DFT results

According to PET-OMat-S (machine-learned potential), NiTi2ZrSi4 (Pm) has an energy of formation of -0.6 eV/atom.

At the GGA-PBEsol level, Cs6O2BrI (P4/mmm) shows a mean electron mass of 0.32 m_e.

According to GGA-PBE, YNbSi2 (Pmc21) has a density of 5.447 g/cm³, a mean distance to the nearest neighbour of 2.594 Å, a lattice constant a of 3.817 Å, a lattice constant b of 5.392 Å, a lattice constant c of 7.051 Å and a mean distance from the Y site to its 7 nearest neighbours of 2.833 Å.

At the GGA-PBEsol level, C16 CuAl2 (external pressure of 6 GPa) shows a density of states within about 0.2 eV of the Fermi level of 0.325 states/eV per atom, a Drude plasma energy (mean over directions) of 8.760 eV, a Drude plasma energy (in the basal plane) of 8.577 eV, a Drude plasma energy (along c) of 9.115 eV, a resistivity times mean free path, ρλ (mean over directions) of 7.529 10⁻¹⁶ Ω m² and a resistivity times mean free path, ρλ (in the basal plane) of 8.029 10⁻¹⁶ Ω m².

At the GGA-PBE level, Ga3InSb4 (R3m) (cell parameters taken from InAl3Sb4) (remark: without LO-TO splitting) shows a top optical phonon of 201 cm-1.

At the r²SCAN level, beta-tridymite SiO2 (P63/mmc) (-0.8% biaxial strain in the (10-10) plane) (remark: doubtful) shows a hole mass (harmonic mean over directions) of 1.783 m_e and an energy relative to the unstrained cell of 1.820 meV/atom.

According to SevenNet-0 (machine-learned potential), Al2AsP (P3m1) (under biaxial strain of +3% in the (10-10) plane) has a volume of 23 Å³/atom.

At the MACE-MPA-0 (machine-learned potential) level, CuAu-ordered Ga2SbAs (P-4m2) (under biaxial strain of +1.6% in the (110) plane) shows a volume of 27 Å³/atom.

At the GGA-PBEsol level, Ta2VC2Si (I4mm) shows an energy of formation of -0.3 eV/atom.

At the PET-OMat-S (machine-learned potential) level, RuAsSb (Pmn2_1) (remark: without LO-TO splitting) shows a top optical phonon of 267 cm-1.

According to GGA-PBE, Ga3Mn6MgAs3 (P-6m2) ((0001) plane strained biaxially by +2.4%, remaining dimensions unchanged) has a mean distance to the nearest neighbour of 2.584 Å, a shortest distance from Mn to its first shell of neighbours of 2.551 Å and a longest distance from Mn to its first shell of neighbours of 2.699 Å.

At the GGA-PBEsol level, PdIn3 (Immm) shows a lowest optical phonon at the zone centre (negative if imaginary) of 48.30 cm⁻¹.

At the MACE-MPA-0 (machine-learned potential) level, NiVHf2 (P4/mmm) (remark: without LO-TO splitting) shows a top optical phonon of 194 cm-1.

According to GGA-PBEsol, LiCNS (P6_3mc) has an elastic constant C13 of 10.73 GPa, an elastic constant C33 of 66.57 GPa, an elastic constant C44 of 3.31 GPa, a Poisson's ratio (Hill average) of 0.360, a longitudinal speed of sound in a polycrystal of 4.147 km/s and a transverse speed of sound in a polycrystal of 1.938 km/s.

According to PBE+D3(BJ), cubic lanthanum aluminate (Pm-3m) has a mean electron mass of 0.56 m_e.

According to GGA-PBE, VWO4 (Cmmm) has a density of states at the Fermi level of 0.424 states/eV per atom, a spin polarisation near the Fermi level of 67.10 % and a largest spin moment on one atom of 1.362 μB.

According to DFT-LDA, ZnCdTe2 (R3m) has a mean electron mass of 0.07 m_e.

According to GGA-PBEsol, silicon carbide (SiC) (Pmm2) (under biaxial strain of +3% in the (100) plane) has a lattice constant a of 2.758 Å, a lattice constant b of 10.29 Å, a lattice constant c of 4.655 Å, a density of 3.023 g/cm³, a mean distance to the nearest neighbour of 1.804 Å and a shortest distance from Si to its first shell of neighbours of 1.834 Å. Experimentally, unstrained SiC (4-layer polytype, P63mc) has a density of 3.2 g/cm³ (ceramic, sintered, mixed 4H/6H, powder with 1.69 wt% O).

According to GGA-PBEsol, europium digermanide (EuGe2) (P6/mmm) (remark: doubtful) has a density of states within about 0.2 eV of the Fermi level of 0.376 states/eV per atom and a spin polarisation near the Fermi level of 18.45 %.

According to GGA-PBE, titanium orthosilicate (TiSiO4) (R-3m) has a volume of 21 Å³/atom.

At the WC level, InRhLi2O4 (P-3m1) shows a mean electron mass of 0.60 m_e.

At the GGA-PBEsol level, RuCo2Si6 (P-3m1) (+1% biaxial strain in the (11-20) plane) shows a calculated band gap of 0.0 eV.

At the PET-OMAD-S (machine-learned potential) level, Al2NaKTe4 (I422) (uniaxial [001] strain of -1.5%) (remark: without LO-TO splitting) shows a top optical phonon of 335 cm-1.

According to PET-OMat-S (machine-learned potential), Nb2ZrTi3N6 (P3m1) has an energy of formation of -1.5 eV/atom.

At the GGA-PBEsol level, a 2D slab of Zr2TiS6 (+2.4% in-plane uniaxial strain perpendicular to the shortest lattice vector) shows an electron affinity of 5.6 eV.

At the r²SCAN level, In3Sb (Pmm2) shows a volume of 28 Å³/atom.

At the PBE+D3(BJ) level, GaIn5Te2Se4 (P3m1) (+1.5% strain along [11-20], no Poisson relaxation) shows a mean distance to the nearest neighbour of 2.701 Å, a shortest distance from Te to its first shell of neighbours of 2.817 Å and a longest distance from Te to its first shell of neighbours of 2.822 Å.

According to SevenNet-l3i5 (machine-learned potential), Al4Co15 (P4/mmm) has an energy of formation of -0.1 eV/atom.

At the GFN1-xTB (tight binding) level, GeSi7C8 (P3m1) shows a mean electron mass of 0.60 m_e.

According to r²SCAN, GeSi3O8 (C2) (uniaxial [010] strain of -0.8%) has a longest distance from O to its first shell of neighbours of 1.739 Å and a mean transverse strain of 0.020 %.

According to GW (G0W0 from PBE), rock salt cadmium sulfide has a calculated band gap of 0.9 eV. Experimentally, CdS (greenockite, P63mc) has a band gap of 2.4 eV.

At the r2SCAN+D3(BJ) level, WTaSSe3 (Pm) (+3% strain along [100], no Poisson relaxation) shows a density of states within about 0.4 eV of the Fermi level of 0.296 states/eV per atom, an energy relative to the unstrained cell of 10.66 meV/atom and a uniaxial stress, positive in tension of 5.489 GPa.